DFT results

Q: What does harmonic transition-state theory on optB88-vdW//rev-vdW-DF2 give for H₂O(a) → OH(a) + H(a) on the Mo(110) surface with a preadsorbed oxygen density of 8.0 atoms/nm² (in-plane cell area 1.12 nm²) (remark: the same calculation in rev-vdW-DF2 missed its lab check on clean surfaces' barriers; the barrier may be too high, as the path starts above the reactants' lowest state; any barrier to entering the layer is left out)?
A: The log10 of the reactive uptake coefficient at 300 °C, excluding site blocking by the layer is -2.4.

Task: estimate the harmonic transition-state theory on rev-vdW-DF2 result for the reaction Ru(PhEt)(chd)* → Ru(cyclo[CH2CHCHCHCHCH])(PhEt)* + H* on Ru(0001) precovered with 10.1 H per nm² (1.59 nm² cell, PhEt: ethylbenzene, chd: 1,3-cyclohexadiene) (remark: this method missed its lab check on clean surfaces' barriers; the search may have missed a lower arrangement of the layer; any barrier to entering the layer is left out; may be too fast, as any rise to the separated fragments isn't counted).
Answer: log10 of the reactive uptake coefficient at 300 °C, excluding site blocking by the layer -0.6